First-principles data

Compound & System & Method & Remark & Isotope shift of the harmonic wavenumber (¹⁰B in place of ¹¹B at the defect's B) [cm-1] \\
\hline
alpha-GaN & pair made of B replacing Ga and interstitial Be, charge 0, C1 but nearly Cs symmetry, local vibrational mode: the 6th highest of 13, mostly of atoms other than the defect's B and Be & r2SCAN & may lie within the host's longitudinal optical band & 1.2 \\